DFT results

Q: What does HSE06 give for a gold-for-germanium substitution in zinc-blende Ge$_{0.5}$Si$_{0.5}$ (with the pure elements as reservoirs) (remark: not checked against measurements)?
A: The formation energy with Fermi level in mid gap is 1.73 eV, the most stable charge with Fermi level in mid gap is -1 e, the formation energy with Fermi level at valence band top (charge +1) is 1.64 eV, the formation energy with Fermi level at valence band top (charge 0) is 1.79 eV, the formation energy with Fermi level at valence band top (charge -1) is 2.27 eV and the formation energy with Fermi level at valence band top (charge -2) is 3.21 eV.

Q: What does r2SCAN+rVV10 give for the etch step (*O)2SiF2 + CF2(g) → (*O)SiF2-CF2-*O (CF2 inserting into the Si-O back bond) on SiO$_2$(0001) (α-quartz, 9.7 geminal SiOH/nm²) (1.44 nm² cell)?
A: The highest occupied level of the slab (before the step, relative to vacuum) is -8.17 eV, the lowest unoccupied level of the slab (before the step, relative to vacuum) is -1.95 eV and the change in the cell's outward dipole (at the transition state, from the surface before the step) is 0.06 e Å.

Task: estimate the HSE06 (partly with r2SCAN force constants) + T-matrix and Boltzmann transport result for a hafnium-for-boron substitution in zinc-blende BP in F$\bar{4}$3m (charge +1, Hf relaxed off the site, no free-carrier scattering) (remark: the same calculation in r2SCAN missed its lab check on dopants that give free carriers; from a small supercell, whose images affect the defect strongly).
Answer: lattice thermal conductivity at 300 K (1e17 defects/cm³) 525 W/(m K), lattice thermal conductivity at 300 K (1e18 defects/cm³) 471 W/(m K), lattice thermal conductivity at 300 K (1e19 defects/cm³) 302 W/(m K) and lattice thermal conductivity at 300 K (1e20 defects/cm³) 103 W/(m K)

Q: What does ωB97M-V//ωB97X-D3(BJ) give for the gas-phase dissociative ionization e⁻ + GaH3(PMe3) → GaH3⁺ (as loosely held pieces) + PMe3 + 2 e⁻ (remark: not checked against measurements)?
A: The thermochemical threshold energy at 0 K is 11.20 eV.